DFT results

* OsSi₂ (C2/m), negative charge carriers (e⁻): r2SCAN+SOC (remark: The undoped crystal's own electrons and holes change the coefficient by 10 μV/K or more up to 10²⁰ per cm³ at 300 K, up to 10²⁰ at 600 K and up to 10²¹ at 900 K, and the second set's often at heavier doping and lower temperature too. Those values, of which some even have their sign reversed, hang on the overlap, and on giving electrons and holes the same relaxation time. HSE06 gives these bands a gap of 0.24 eV) Seebeck coefficient (1e+18 cm⁻³ doping, 900 K) 39 uV/K, Seebeck coefficient (1e+19 cm⁻³ doping, 900 K) 37 uV/K, Seebeck coefficient (1e+20 cm⁻³ doping, 900 K) 24 uV/K, Seebeck coefficient (1e+21 cm⁻³ doping, 900 K) -70 uV/K